Simulation summary

* Ru2Al3 (I4/mmm, #139), sodium diffusion by exchange with a vacancy, on Al's site, paired with a vacancy of Al: optB86b-vdW on r²SCAN geometries (remark: not checked against measurements; an upper bound; activation energies built on it missed their lab check) migration barrier within the (001) plane 1.18 eV, upper limit on the migration energy for diffusion in all three dimensions 3.40 eV, highest saddle-point energy for solute jumps, relative to the most stable solute–vacancy pair 0.24 eV
* diffusion of the pair of substitutional Zr and a vacancy on Al sites along the Σ5 (310)[001] symmetric tilt grain boundary in CsCl-type IrAl: GGA-PBEsol (remark: not checked against measurements) E_m along [001] 3.30 eV
* CoSi2 (Fm-3m, #225), platinum diffusion by exchange with a vacancy, starting from Pt on Si's site and a vacancy of Si, whose lowest pair has Pt moved to Co's site: PBEsol on r²SCAN geometries (remark: not checked against measurements; a structure wasn't relaxed in its final electronic state; an upper bound; activation energies built on it missed their lab check) activation energy for migration in three dimensions 1.91 eV, highest saddle-point energy for solute jumps, relative to the most stable solute–vacancy pair 1.91 eV
* MoP (P-6m2, #187), calcium diffusion by exchange with a vacancy, on Mo's site, paired with a vacancy of Mo: RPBE on r²SCAN geometries (remark: not checked against measurements; a structure wasn't relaxed in its final electronic state; activation energies built on it missed their lab check) migration barrier within the (001) plane 3.78 eV, upper limit on the migration energy for diffusion in all three dimensions 5.15 eV, highest saddle-point energy for solute jumps, relative to the most stable solute–vacancy pair 1.25 eV